DFT results

4H-SiC in P63mc, hexagonal, vanadium replacing Si, orientation-averaged, quasicubic silicon position in the 4H lattice, net charge -1, 2 unpaired e⁻, defect conc. 1 x 10^20 cm^-3, free-carrier scattering not included; PBEsol (partly with r²SCAN force constants) + T-matrix and Boltzmann transport (remark: the same calculation in r2SCAN missed its lab check on dopants that give free carriers; the defect's scattering is probably a little low; leaves out scattering by the defect's spin or reorientation; from a small supercell, whose images affect the defect strongly; sensitive to a small gap between the defect's levels); κ_lat at 300 K with boundary scattering (L = 20 nm): 25.2 W/m-K; κ_lat at 300 K with boundary scattering (L = 100 nm): 54.0 W/m-K; κ_lat at 300 K with boundary scattering (L = 1000 nm): 97.2 W/m-K